{"compound": "(312) twinning boundary in β-phase Sn", "method": "r2SCAN", "remark": "this method missed its lab check; r2SCAN puts another bulk phase lower; may depend on the cell's size; sensitive to the k-points", "grain-boundary energy, γ_GB [J/m²]": 0.160, "grain boundary expansion (excess volume per unit area) [angstrom]": 0.22}
{"compound": "bcc Nb Σ3[1-10](552)/(112) ATGB", "method": "PBEsol", "remark": "the same calculation in r2SCAN missed its lab check", "grain-boundary energy, γ_GB [J/m²]": 1.318}
{"compound": "(301)/[010] symmetric tilt GB of rutile TiO₂", "method": "HSE06", "remark": "not checked against measurements; may depend on the cell's size", "grain-boundary energy, γ_GB [J/m²]": 0.162}
{"compound": "the Σ93 (825)[11-2] symmetric tilt grain boundary in fcc Ir", "method": "PBEsol", "remark": "the same calculation in r2SCAN missed its lab check", "grain-boundary energy, γ_GB [J/m²]": 2.023}
{"compound": "the asymmetric 52.2° grain boundary (5 -11 3)/(-5 -9 7) (Σ31) in fluorite NiSi2", "method": "PBEsol", "remark": "not checked against measurements", "grain-boundary energy γ_GB [J/m²]": 0.94}
{"compound": "Σ13 (320)[001] symmetric tilt grain boundary in rock-salt ZrN", "method": "r2SCAN", "remark": "not checked against measurements", "grain-boundary energy, γ_GB [J/m²]": 2.019, "grain boundary expansion (excess volume per unit area) [angstrom]": 0.40}
{"compound": "(20-21)[1-210] symmetric tilt grain boundary in AlB2-type TiB2", "method": "PBEsol", "remark": "not checked against measurements", "grain-boundary energy, γ_GB [J/m²]": 2.359}
{"compound": "(30-31) TB in WC-type MoP", "method": "RPBE", "remark": "not checked against measurements", "grain-boundary energy, γ_GB [J/m²]": 1.325}
{"compound": "the Σ9 (111)/(-1-15)[1-10] asymmetric tilt grain boundary in bcc Ta", "method": "RPBE", "remark": "the same calculation in r2SCAN missed its lab check; may depend on the cell's size", "grain-boundary energy, γ_GB [J/m²]": 1.293}
{"compound": "asymmetric 61.9° grain boundary (1 -5 5)/(-7 -1 1) (Σ17) in fluorite CoSi2", "method": "r2SCAN", "remark": "not checked against measurements; may depend on the cell's size", "grain-boundary energy γ_GB [J/m²]": 1.13}
{"compound": "(31-42) twin boundary in hcp Os", "method": "RPBE", "remark": "the same calculation in r2SCAN missed its lab check", "grain-boundary energy, γ_GB [J/m²]": 2.385}
{"compound": "Σ9 (110) twist grain boundary in bcc W", "method": "RPBE", "remark": "the same calculation in r2SCAN missed its lab check", "grain-boundary energy, γ_GB [J/m²]": 1.415}
{"compound": "asymmetric 45.0° grain boundary (4 -4 1)/(-1 -14 10) (Σ99) in bcc Mo", "method": "PBEsol", "remark": "not checked against measurements", "grain-boundary energy γ_GB [J/m²]": 2.17}
{"compound": "(31-44) twin boundary in hcp Zr", "method": "PBEsol", "remark": "the same calculation in r2SCAN missed its lab check; a lower structure may exist; may depend on the cell's size; the boundary is a wide layer", "grain-boundary energy, γ_GB [J/m²]": 0.652}
{"compound": "symmetric Σ9 [1-10] tilt grain boundary with (221) boundary plane in fcc Ag", "method": "PBEsol", "remark": "the same calculation in r2SCAN missed its lab check", "grain-boundary energy, γ_GB [J/m²]": 0.569}
{"compound": "asymmetric 35.4° grain boundary (1 -4 1)/(-11 -4 5) (Σ27) in CsCl-type OsAl", "method": "r2SCAN", "remark": "not checked against measurements", "grain-boundary energy γ_GB [J/m²]": 1.72}
{"compound": "103° (1 3 -3)/(2 0 -3) asymmetric grain boundary in C54-TiSi₂", "system": "with a the shortest axis and c the longest", "method": "RPBE", "remark": "not checked against measurements", "grain-boundary energy γ_GB [J/m²]": 1.03}
{"compound": "Σ5 (001) twist grain boundary in CsCl-type RuAl", "method": "r2SCAN", "remark": "not checked against measurements; a lower structure may exist", "grain-boundary energy γ_GB [J/m²]": 1.661, "V_exc per unit area [angstrom]": 0.30}
{"compound": "(31-41) twin boundary in hcp Ru", "method": "PBEsol", "remark": "the same calculation in r2SCAN missed its lab check", "grain-boundary energy, γ_GB [J/m²]": 2.166}
{"compound": "(210) TB in MnP-type NiSi", "method": "RPBE", "remark": "not checked against measurements", "grain-boundary energy, γ_GB [J/m²]": 0.658}
{"compound": "Σ83 (119)[1-10] symmetric tilt grain boundary in rock-salt TaC", "method": "r2SCAN", "remark": "not checked against measurements", "grain-boundary energy, γ_GB [J/m²]": 2.034, "grain boundary expansion (excess volume per unit area) [angstrom]": 0.53}
{"compound": "Σ19 (331)[1-10] symmetric tilt grain boundary in rock-salt TiN", "method": "r2SCAN", "remark": "not checked against measurements", "grain-boundary energy γ_GB [J/m²]": 2.339, "V_exc per unit area [angstrom]": 0.51}
{"compound": "asymmetric 47° (-3 7 -6)/(-3 1 -6) interface in a bicrystal of C11b WSi₂", "method": "PBEsol", "remark": "not checked against measurements; a lower structure may exist", "grain-boundary energy γ_GB [J/m²]": 2.23}
{"compound": "Re (hcp) bicrystal with a (10-14) symmetric tilt boundary, rotation axis [1-210]", "method": "RPBE", "remark": "the same calculation in r2SCAN missed its lab check", "grain-boundary energy, γ_GB [J/m²]": 1.338}
{"compound": "the asymmetric 51.7° grain boundary (6 -8 5)/(2 0 -1) (Σ25) in fcc Rh", "method": "PBEsol", "remark": "not checked against measurements", "grain-boundary energy γ_GB [J/m²]": 1.68}
{"compound": "the Σ99 (557)[1-10] symmetric tilt grain boundary in diamond-cubic Ge", "method": "r2SCAN", "remark": "not checked against measurements; a lower structure may exist; may depend on the cell's size", "grain-boundary energy, γ_GB [J/m²]": 0.416, "grain boundary expansion (excess volume per unit area) [angstrom]": 0.26}
{"compound": "Σ97 (940)[001] symmetric tilt grain boundary in fcc Al", "method": "r2SCAN", "remark": "this method missed its lab check", "grain-boundary energy γ_GB [J/m²]": 0.704, "V_exc per unit area [angstrom]": 0.54}
{"compound": "boundary of a (32-52) twin in WC (structure type WC)", "method": "RPBE", "remark": "not checked against measurements", "grain-boundary energy, γ_GB [J/m²]": 3.370}
{"compound": "Σ41 (443)[1-10] symmetric tilt grain boundary in CsCl-type NiAl", "method": "r2SCAN", "remark": "not checked against measurements", "grain-boundary energy γ_GB [J/m²]": 0.971, "V_exc per unit area [angstrom]": 0.33}
{"compound": "Σ29 (423)[11-2] symmetric tilt grain boundary in diamond-cubic C", "method": "r2SCAN", "remark": "not checked against measurements", "grain-boundary energy, γ_GB [J/m²]": 4.164, "grain boundary expansion (excess volume per unit area) [angstrom]": 0.14}
{"compound": "Σ33 (441)[1-10] symmetric tilt grain boundary in fcc Au", "method": "r2SCAN", "remark": "this method missed its lab check", "grain-boundary energy γ_GB [J/m²]": 0.364, "V_exc per unit area [angstrom]": 0.33}
{"compound": "Σ67 (337)[1-10] symmetric tilt grain boundary in rock-salt HfN", "method": "RPBE", "remark": "not checked against measurements; may depend on the cell's size", "grain-boundary energy, γ_GB [J/m²]": 1.682}